Calculated properties

1. ordered Sn₀.₁₂₅Ge₀.₆₂₅Si₀.₂₅ (R3m, no. 160), at 1.5 GPa: PBE cell parameter a 4.069 Å, c-axis length 39.88 Å, ρ_calc 4.688 g/cc, mean NN distance 2.450 Å, distance from germanium to the closest atom in its first coordination shell 2.466 Å, longest Ge bond length in the first coordination shell 2.656 Å